DFT results

A W_Hf center in monoclinic HfO2 (net spin 0 μB at charge +2 and 1 μB at charge +1) was studied in r²SCAN (remark: the host also self-traps holes; such energies were too low in their lab check), where its vertical emission energy if radiative (hole capture at charge +1) equals 1.38 eV and its vertical photoionization energy (hole release from charge +2) equals 3.07 eV.